Calculated properties

Re2SeTe3 in P-1, neutral Re interstitial, 36-atom cell by HSE06 → calculated largest eigenvalue gap in the neighborhood of the Fermi level 0.441 eV, calculated highest occupied to lowest unoccupied eigenvalue gap 0.441 eV, net spin magnetisation per cell 1 μB, highest spin moment of any atom 0.592 μB
tetragonal Cs2AsBr5 in I4mm, neutral Br-site vacancy (site 2 of 2), 32-atom cell, from the pure elements by mBEEF (remark: doubtful: it includes the strain energy of another functional's geometry) → formation enthalpy 1.6 eV
trigonal Sr6IrPt in P-31c, neutral Sr-site vacancy, 32-atom cell, from the pure elements by SCAN+rVV10 (remark: doubtful: it includes the strain energy of another functional's geometry) → formation enthalpy 2.5 eV
tetragonal RuNi4Al5 in P4/m, neutral Al-site vacancy (14-fold site), 30-atom cell by HSE06 → near-Fermi-level density of states (DOS, window half-width ≈ 0.4 eV) 0.351 states/eV per atom